Calculated properties

Crystal  Symmetry  System  Theory  Remark  Result  observed
C2 Si2 Y3  I4/mmm, #139  -  DFT-LDA  -  near-Fermi-level density of states (DOS, window half-width ≈ 0.2 eV) 0.578 states/eV per atom  -
HgCl2  Pnma  +1.5% biaxial strain in the (100) plane  rev-vdW-DF2  -  strain energy E_s 0.845 meV atom⁻¹; mean biaxial stress (tension positive) 0.323 GPa  -
α-CaF2  -  (110) in-plane biaxial strain of +3%  HSE  -  computed lowest direct bandgap 9.282 eV; hole conductivity effective mass (directional harmonic mean) 1.965 m0; strain energy E_s 10.31 meV atom⁻¹; mean biaxial stress (tension positive) 3.868 GPa  unstrained CaF2 (fluorite, Fm-3m): smallest direct gap = 11.7 eV (single crystal, Γ15-Γ1 interband transition, above exciton peak, reflection spectra)
Bi4 Pb4 Se5 Te5  Pm, #6  +2.4% equibiaxial strain in (001), other strain components zero  r2SCAN+rVV10  -  computed band gap 0.82 eV  -
Co2 Ni1 Ru3  Amm2, #38  -  SevenNet-l3i5 (machine-learned potential)  without LO-TO splitting  maximum zone-center phonon frequency (no LO-TO splitting) 283 1/cm  -
In2MnZnF6  Fm-3m  -2% uniaxial strain along [110]  GGA-PBEsol  -  cell volume per atom 14.3 Å³/atom  -
Cs1 Fe1 Sb1  P4/nmm, #129  P = 4 GPa  PBEsol+DMFT  -  maximum long-time d-shell magnetic moment in the paramagnetic phase 1.318 μB; maximum instantaneous local moment of a d shell 2.157 μB; quasiparticle mass renormalization 2.766  -
Cd3 Se1 Te3 Zn1  P3m1, #156  -  PET-OMat-S (machine-learned potential)  -  wavenumber of the lowest-lying optical phonon at the Brillouin zone centre (negative if imaginary) 25.30 1/cm  -
Ag2 Cu2 Pd5 Sn3  Imm2, #44  under uniaxial strain of -2.4% in the [001] direction  HISS  -  near-Fermi-level density of states (DOS, window half-width ≈ 0.4 eV) 0.276 states/eV per atom  -
Mg2 O5 Y2  P63/mmc, #194  with the lattice vectors of Mg2Sc2O5  HSE  -  average electron effective mass 0.56 m0  -
Fe3 Si2 W1  P4/mmm, #123  -  HSE  -  near-Fermi-level density of states (DOS, window half-width ≈ 0.2 eV) 0.232 states/eV per atom  -
As4 Y3 Zr1  Cmmm, #65  -  r²SCAN  -  cell volume per atom 23.4 Å³/atom  -
Fe3 Ga2 Ti1  P4/mmm, #123  -  PET-OMat-S (machine-learned potential)  -  cell volume per atom 12.4 Å³/atom  -
C4 Hf1 Si2 Ta1  P3m1, #156  -  r²SCAN  -  a 3.272 Å; cell parameter along the c axis 10.93 Å; density 7.598 g/cm^3; average nearest-neighbor distance 1.968 Å  -
F6 Sr1 W1  Fm-3m, #225  -  PET-OMat-S (machine-learned potential)  without LO-TO splitting  maximum zone-center phonon frequency (no LO-TO splitting) 592 1/cm  -
K2PtBr6  P4/mnc  +2.25% biaxial strain in the (001) plane, other dimensions held  PET-OMAD-S (machine-learned potential)  -  strain energy E_s 2.252 meV atom⁻¹; mean biaxial stress (tension positive) 0.509 GPa  -